{"compound": "Ge5SSe2Te2", "space_group": "#160", "method": "HSE06 hybrid DFT", "ΔH_f [eV per atom]": -0.10}
{"compound": "ZnSr2Ba", "space_group": "#139", "method": "r2SCAN meta-GGA", "ΔH_f [eV per atom]": -0.09}
{"compound": "CdCuHf", "space_group": "#129", "method": "HSE06 hybrid DFT", "ΔH_f [eV per atom]": 0.18}
{"compound": "Zn5SSe3Te", "space_group": "Imm2", "method": "r2SCAN meta-GGA", "ΔH_f [eV per atom]": -0.79}
{"compound": "Mg3CaSr2", "space_group": "#123", "method": "OFR2", "remark": "doubtful: it includes the strain energy of another functional's geometry", "ΔH_f [eV per atom]": -0.06}
{"compound": "InPd2Au3", "space_group": "#187", "method": "HSE06 hybrid DFT", "remark": "doubtful: it includes the strain energy of another functional's geometry", "ΔH_f [eV per atom]": -0.20}
{"compound": "AlGaPtRu", "space_group": "#216", "method": "revTPSS", "ΔH_f [eV per atom]": -0.70}
{"compound": "Al2Mo", "space_group": "#65", "method": "optB86b-vdW", "remark": "doubtful: it includes the strain energy of another functional's geometry", "ΔH_f [eV per atom]": -0.16}
{"compound": "Zn2SnGeAs4", "space_group": "I-4", "method": "r²SCAN+D3(BJ)", "remark": "doubtful: it includes the strain energy of another functional's geometry", "ΔH_f [eV per atom]": -0.23}
{"compound": "CuRhTi", "space_group": "#107", "method": "DFT (PBEsol)", "ΔH_f [eV per atom]": -0.48}
{"compound": "AlZn2MgCa", "space_group": "#119", "method": "HSE06 hybrid DFT", "ΔH_f [eV per atom]": -0.20}
{"compound": "Mo2Se3Te", "space_group": "P-6m2", "method": "r²SCAN+D3(BJ)", "ΔH_f [eV per atom]": -0.62}